Calculated properties

According to r²SCAN+rVV10, the band of the rock of CH3 bonded to N (mixed with the antisymmetric N-C stretch of CH3 bonded to N; bend of OH bonded to Si; the 2nd highest in wavenumber of 3 such; 10 modes per cell) at the reacting site after the step O-SiMe3* + Sn(NMe2)4 → O-Sn(NMe2)3* + SiMe3(NMe2) (earlier: SiMe3(NMe2) binds at O-H and loses NMe2 as HNMe2) on α-cristobalite SiO2(101) slab bearing 4.9 single silanols (≡Si-OH) per square nanometer of surface (1.6 nm² cell) (remark: such values missed their lab check in r2SCAN+rVV10; the product may have lower forms) has a mean harmonic wavenumber weighted by IR intensity of 1115 1/cm and a ν̃_harm with H replaced by ²H of 867 1/cm.